Calculated properties

formula & case & method & remark & vacuum level of the positively polarized surface relative to the negatively polarized surface [eV] \\
\hline
vacuum-separated ZrO2 (001) slab containing 6 cation planes and constructed from the non-centrosymmetric orthorhombic structure (space group Pca2_1) & polar c axis, 3 H2O adsorbed on each surface per 27 Å² cell, surfaces labeled by the as-cut polarization & LDA on r²SCAN+rVV10 geometries & not checked against measurements; the film left that phase as it relaxed, and what it became depends on the search; some molecules are loosely bound and turn easily; sensitive to the arrangement of H & 0.85 \\